Q: What does r²SCAN give for Hf2Si3Ge5 [R3m, no. 160]?
A: The ΔEf is 0.23 eV atom⁻¹.

Task: estimate the GGA-PBEsol result for RuNbTa2N4 [Pmm2, no. 25].
Answer: ΔEf -0.82 eV atom⁻¹